With DFT (r2SCAN), we obtain for Sc7HfW12O48 (space group P1) a magnetic moment of 0.01 μB/atom.

With r2SCAN+rVV10, we obtain for Er2AsBr2 (space group P-3m1) (remark: 4f moments left out) a magnetic moment of 0.00 μB/atom.